First-principles data

PtAu2MoO6 in P21/m, no spin / r2SCAN / formation energy: -1.0 eV per atom
Rh2BeAl in P4/mmm / r2SCAN / formation energy: -0.9 eV per atom